Simulation summary

delta-ZnCl2 (100), ligand transfer Cl* + Hacac → acac* + HCl, which hands acac to a top Zn atom (originally bonded to 4 Cl), 1.82 nm² cell; r2SCAN+rVV10 (remark: this method missed its lab check on barriers; a lower path may exist; the product has a lower form); highest overall barrier between any state and a later state, with the desorption step counted 1.57 eV
vanadium mononitride (Fm-3m, No. 225), in shear on (001) along [110], other stresses relaxed; DFT (r2SCAN) (remark: in r2SCAN the structure is unstable, or nearly so, even before it's strained; run without spin, though a magnetic state lies lower at the highest stress); V-N bond length (most elongated bond of this type) under a shear strain of 0% 2.050 angstrom; V-N bond length (most elongated bond of this type) under a shear strain of 1.4% 2.050 angstrom; V-N bond length (most elongated bond of this type) under a shear strain of 3.5% 2.052 angstrom; V-N bond length (most elongated bond of this type) under a shear strain of 7% 2.058 angstrom; V-N bond length (most elongated bond of this type) under a shear strain of 10.5% 2.068 angstrom; V-N bond length (most elongated bond of this type) under a shear strain of 14% 2.082 angstrom
β-Si3N4(0001) with 6.0 NH2/nm² and 6.0 NH/nm², band of the wag of NH2 bonded to Si (one mode per cell) at the reacting site before the step N-Hf(NH2)(NMe2)2* + NH3 → N-Hf(NH2)2(NMe2)* + HNMe2 (earlier: Hf(NMe2)4 binds at N-H and loses NMe2 as HNMe2, then NH3 replaces the grafted group's NMe2 with NH2, releasing HNMe2), 1.5 nm² cell; r2SCAN+rVV10 (remark: less sure, as it couples to atoms that were held); assigned motion's contribution to the vibrational band 69 %
diamond (carbon), Al_C-V_C, charge -2, spin 1/2, about C2h symmetry, nucleus: C with 4 C at 1.54 to 1.55 Å, 2.47 Å from the atom with the most spin, mean of 4 alike; DD-PBE0 on HSE06 geometries; ¹³C Fermi contact term a 7.90 MHz; ¹³C anisotropic hyperfine parameter b (A∥ = a + 2b) 1.52 MHz; spin density integrated over the atom's Voronoi cell 0.011 electrons
amorphous In2O3 (a-In2O3), In atom (bonded to 6 O; 3.95 Å from the defect) at an O vacancy with one H 2.5 Å away (charge -1; as H on metal; the missing O was bonded to 3 In; the metals nearest to the vacant site are In at 1.7 Å, In at 2.0 Å, In at 2.5 Å, In at 3.3 Å and In at 4.0 Å); DFT (r2SCAN) (remark: not checked against measurements; a learned potential made the glass; it may ionize in a larger cell; metals trap two of the electrons, and in HSE06 such forms are almost never as stable as charge +1; without the cell's charged background, about 0.2 eV higher per unit of positive charge; with the core hole its sign may differ); ΔEB(In 1s, initial state) with respect to the pristine-film In average -0.05 eV; change in the atom's initial-state In 1s binding energy on introducing the defect 0.03 eV
gaseous BHF, name: fluorohydridoboron; binary-encounter-Bethe (BEB) theory on G0W0 levels//ωB97X-D3(BJ) (remark: not checked against measurements); total electron-impact ionization cross section Q_ion(10 eV) 0.0541 Å²; total electron-impact ionization cross section Q_ion(12 eV) 0.213 Å²; total electron-impact ionization cross section Q_ion(15 eV) 0.422 Å²; total electron-impact ionization cross section Q_ion(20 eV) 0.958 Å²; total electron-impact ionization cross section Q_ion(30 eV) 2.03 Å²; total electron-impact ionization cross section Q_ion(50 eV) 3.01 Å²
monoclinic ZrO2 (P21/c), Y on Zr's site next to Y on Zr's site, charge -1, spin 1/2, about C1 symmetry, nucleus: Zr with 7 O at 2.06 to 2.24 Å, 2.12 Å from the atom with the most spin; PBEsol on HSE06 geometries (remark: this charge is never the stable one); CQ(⁹¹Zr) -16.8 MHz; spin density integrated over the atom's Voronoi cell -0.014 electrons
the reaction ZrCp2Cl2* + AlH2* → ZrCp2Cl* + AlH2Cl* on Al-terminated D023-ZrAl3(110); optB88-vdW//rev-vdW-DF2 (remark: the same calculation in rev-vdW-DF2 missed its lab check; the path may rise further; only an estimate, as no saddle converged); Ea relative to separately adsorbed reactants 0.18 eV
Al7BN8 (Cm, No. 8), Nb_B center, an ordered alloy; hybrid DFT (HSE06); most positive stable charge state 2 e
a-InGaZnO4 surface, OH coverage 6.9 nm⁻², reaction O-SiHCl2* + H2O → O-SiHCl(OH)* + HCl (co-reactant's ligand exchange; following O-H* + SiHCl3 → O-SiHCl2* + HCl; the grafted Si is bonded to one O of the surface), 1.16 nm² cell; transition-state theory on RPBE//r2SCAN+rVV10 (remark: r2SCAN+rVV10 missed its lab check on barriers; a higher saddle may lie on the way; a lower path may exist; one patch of a glass that a learned potential made); log10 k_ads→TS (k in s⁻¹) at 300 °C -0.4
CdI2-type hafnium disulphide, substitutional vanadium impurity at the Hf site; r2SCAN+rVV10 with HSE06 band edges (remark: such peaks were too low in GaN; this method missed its lab check on levels); peak photon energy emitted if electron capture by the 0 charge state is radiative 0.78 eV
NO adsorbed on the Ir(111) surface with 3.1 preadsorbed acetylacetonate ligands per nm², 1.61 nm² cell, acac: acetylacetonate; rev-vdW-DF2 (remark: the layer has a lower arrangement that the search missed; the search may have missed a lower arrangement of the layer); nearest-neighbour N_ads–Ir_surf distance 2.06 angstrom; internal N-O bond length of the adsorbate 1.24 angstrom
reaction Sc(Me-amd)Cp2* → Sc(Me-amd)(Cp)* + (Cp)* on Al/Sc-terminated Al3Sc(111) precovered with 2.0 (Cp) per nm², 2.03 nm² cell, Me-amd: N,N'-dimethylacetamidinate; harmonic transition-state theory on RPBE//rev-vdW-DF2 (remark: the path may rise further; any barrier to entering the layer is left out; only an estimate, as no saddle converged; may be too fast, as any rise to the separated fragments isn't counted); log10(reaction probability per collision from the gas) at 300 °C, site blocking by the layer ignored -23.2
monoclinic hafnia, substitutional vanadium impurity at the Hf site, charge +2, spin 1/2, about C1 symmetry; r2SCAN on HSE06 geometries (remark: a lower, rearranged state exists); summed spin population Σρ(Hf) -0.03 electrons; summed spin population Σρ(O) 1.05 electrons; summed spin population Σρ(V) -0.01 electrons
amorphous InGaO_x (In/Ga = 1/2), O atom (bonded to 3 Ga; 3.39 Å from the defect) at interstitial H (charge +1; as a hydroxyl; nearest metals Ga at 2.4 Å, Ga at 2.5 Å, In at 3.0 Å, Ga at 3.2 Å and Ga at 3.3 Å); DFT (r2SCAN) (remark: not checked against measurements; a learned potential made the glass; includes a lasting rearrangement of the glass; without the cell's charged background, about 0.2 eV higher per unit of positive charge; with the core hole its sign may differ); ΔEB(O 1s, initial state) with respect to the pristine-film O average 0.23 eV; change in the atom's initial-state O 1s binding energy on introducing the defect 0.02 eV
rutile stannic oxide (P42/mnm, No. 136), Ni_Sn center, in its lowest form at each charge; hybrid DFT (HSE06) (remark: the spin is unsure; the supercell may bias an open shell's anisotropy; not checked against measurements); thermodynamic transition level ε(-1/-2) relative to the valence band maximum at a hydrostatic volumetric strain of -1.5% 2.145 eV; thermodynamic transition level ε(-1/-2) relative to the valence band maximum at a hydrostatic volumetric strain of +1.5% 1.921 eV; (-1/-2) charge transition level above the VBM at -2% biaxial strain in the (001) plane 2.239 eV; (-1/-2) charge transition level above the VBM at +2% biaxial strain in the (001) plane 1.845 eV; ε(-1/-2) − E_VBM under [100] uniaxial stress at -1% strain 2.056 eV; ε(-1/-2) − E_VBM under [100] uniaxial stress at +1% strain 2.014 eV